First-principles data

* Ti on the Mo site at the (103)[010] symmetric tilt grain boundary in C11b MoSi2, energetically preferred site, 0.99 nm² of boundary area per solute atom: DFT (r2SCAN) smallest Ti-Si spacing around the Ti solute 2.55 Å, smallest Ti-Mo spacing around the Ti solute 3.11 Å, Bader charge on the Ti solute atom 1.19 e, Voronoi volume of the Ti solute 13.6 Å³